Computed values

- Si3Ge2Sn [P3m1], (11-20) facet, H-terminated 4.0 Å slab: GGA-PBEsol γ (relative to bulk and molecular H2) 0.209 J/m²
- SiGe [Iba2], (100) facet, H-terminated 6.8 Å slab: rev-vdW-DF2 (remark: doubtful: it includes the strain energy of another functional's geometry) γ (relative to bulk and molecular H2) 0.364 J/m²
- diamond cubic silicon [Fd-3m], (111) facet, H-terminated 9.5 Å slab: LDA γ (relative to bulk and molecular H2) 0.115 J/m²
- BC8 germanium, (110) facet, H-terminated 5.0 Å slab: SevenNet-0 (machine-learned potential) γ (relative to bulk and molecular H2) 0.092 J/m²
- SnSi5 [P3m1], (11-20) facet, H-terminated 4.0 Å slab: r²SCAN γ (relative to bulk and molecular H2) 0.110 J/m²
- Si2GeSn [P3m1], (11-20) facet, H-terminated 8.2 Å slab: r²SCAN γ (relative to bulk and molecular H2) 0.191 J/m²
- GeSi2 [P3m1], (11-20) facet, H-terminated 3.9 Å slab: GGA-PBEsol γ (relative to bulk and molecular H2) 0.213 J/m²
- 3C-silicon carbide [F-43m], (110) facet, H-terminated 4.6 Å slab: PET-MAD-S 1.6+D3(BJ) (machine-learned potential) γ (relative to bulk and molecular H2) 0.262 J/m²
- SnGe2C3 [Imm2], (010) surface, 15.0 Å film, hydrogen-capped: GGA-PBE (remark: doubtful: it includes the strain energy of another functional's geometry) γ (relative to bulk and molecular H2) -0.325 J/m²
- bct C [I4/mmm], (101) surface, 4.3 Å film, hydrogen-capped: PET-MAD-S 1.6+D3(BJ) (machine-learned potential) γ (relative to bulk and molecular H2) -0.394 J/m²
- GeSi4 [C2/m], (100) facet, H-terminated 16.9 Å slab: GGA-PBEsol (remark: doubtful: it includes the strain energy of another functional's geometry) γ (relative to bulk and molecular H2) 0.288 J/m²
- Ge2Si [I-4m2], (100) facet, H-terminated 8.0 Å slab: SCAN (remark: doubtful: it includes the strain energy of another functional's geometry) γ (relative to bulk and molecular H2) 0.276 J/m²
- SnGe [R-3m], (11-20) facet, H-terminated 4.4 Å slab: PET-OMAD-S (machine-learned potential) γ (relative to bulk and molecular H2) 0.312 J/m²
- GeSi3 [R3m], (11-20) facet, H-terminated 5.9 Å slab: PET-OMat-S (machine-learned potential) γ (relative to bulk and molecular H2) 0.108 J/m²
- GeSi5 [P3m1], (11-20) facet, H-terminated 5.9 Å slab: GGA-PBE γ (relative to bulk and molecular H2) 0.152 J/m²
- SnGe3 [P-3m1], (10-10) facet, H-terminated 14.4 Å slab: LDA (remark: doubtful: it includes the strain energy of another functional's geometry) γ (relative to bulk and molecular H2) 0.158 J/m²
- Ge3Si [P3m1], (11-20) facet, H-terminated 7.9 Å slab: PET-MAD-S 1.6 (machine-learned potential) γ (relative to bulk and molecular H2) 0.380 J/m²
- SnGeSi [P3m1], (11-20) surface, 6.2 Å film, hydrogen-capped: PET-OMat-S (machine-learned potential) γ (relative to bulk and molecular H2) 0.173 J/m²
- Sn2GeSi [R3m], (11-20) facet, H-terminated 8.4 Å slab: LDA γ (relative to bulk and molecular H2) 0.105 J/m²
- SnSi3 [P3m1], (11-20) facet, H-terminated 4.0 Å slab: LAK (remark: doubtful: it includes the strain energy of another functional's geometry) γ (relative to bulk and molecular H2) 0.026 J/m²